DFT results

Formula & Space group & System & Method & Remark & ΔE_sub [eV] \\
\hline
LaAu2ZnGa & I-4m2 & Ni substituting for Au, 1 in 10 & r2SCAN+rVV10 & doubtful: it includes the strain energy of another functional's geometry & 0.5 \\